Calculated properties

polar orthorhombic (Pca21) HfO2 with Gd on 6.25% of the cation sites and compensating vacancies on 1.56% of the O sites, (111) film at +2% biaxial strain, one quasi-random Hf30Gd2O63 cell, uniform polarization reversal with oxygen crossing the cation planes, through Pbcm
functional: HSE06 on r2SCAN+rVV10 geometries
remark: not checked against measurements
switching barrier: 196.9 meV per formula unit

wurtzite GaN alloyed with Lu at 33.3% of the cation sites, (0001) film at +2% biaxial strain, one quasi-random Ga32Lu16N48 cell, uniform polarization reversal through the layered hexagonal structure
functional: r2SCAN+rVV10
remark: not checked against measurements
switching barrier: 249.7 meV per formula unit
energy of the reversed state relative to the start, with the dopants left in place: 1.2 meV per formula unit
spontaneous polarization (half the charge switched along c): 100.5 μC/cm²

vacancy-compensated Tb-doped Pca2₁ ZrO$_{2}$, Tb on 6.25% of cation sites and vacancies on 1.56% of O sites, stress-free, one quasi-random Zr30Tb2O63 cell, uniform polarization reversal with oxygen crossing the cation planes, through Pbcm
functional: r²SCAN
remark: not checked against measurements
switching barrier: 155.5 meV per formula unit
energy of the reversed state relative to the start, with the dopants left in place: 14.9 meV per formula unit
spontaneous polarization (half the charge switched along c): 68.5 μC/cm²

hexagonal wurtzite Zn$_{0.67}$Mg$_{0.33}$O with 2.08% anion-site S doping, stress-free, one quasi-random Zn32Mg16O47S cell, lowest unconstrained path found for polarization reversal in 48 formula units
functional: PBEsol
remark: not checked against measurements; its saddle is one of uniform reversal
switching barrier: 70.2 meV per formula unit

wurtzite ZnO with Mn on 25% of the cation sites, stress-free, one quasi-random Zn36Mn12O48 cell, uniform polarization reversal through the layered hexagonal structure
functional: r²SCAN
remark: not checked against measurements; an electronic state is unsure; a structure has almost no gap, so the k-mesh may be too coarse
switching barrier: 91.6 meV per formula unit
energy of the reversed state relative to the start, with the dopants left in place: 0.1 meV per formula unit

Be-Ge co-doped wurtzite GaN with 25% Be and 25% Ge on the cation sites, stress-free, one quasi-random Ga24Be12Ge12N48 cell, lowest unconstrained path found for polarization reversal in 48 formula units
functional: LDA
remark: not checked against measurements
switching barrier: 104.3 meV per formula unit

polar orthorhombic (Pca21) ZrO$_{2}$ with Ba on 6.25% of the cation sites and Ta on 12.5% of the cation sites, stress-free, one quasi-random Zr26Ta4Ba2O64 cell, uniform polarization reversal through the tetragonal structure
functional: HSE06 on r2SCAN+rVV10 geometries
remark: not checked against measurements
switching barrier: 24.8 meV per formula unit

vacancy-compensated Sc-doped Pca2₁ ZrO$_{2}$, Sc on 12.5% of cation sites and vacancies on 3.12% of O sites, (001) film at +2% biaxial strain, one quasi-random Zr28Sc4O62 cell, lowest unconstrained path found for polarization reversal in 32 formula units
functional: HSE06 on r2SCAN+rVV10 geometries
remark: not checked against measurements; the polar phase is strongly distorted; its saddle is one of uniform reversal
switching barrier: 14.0 meV per formula unit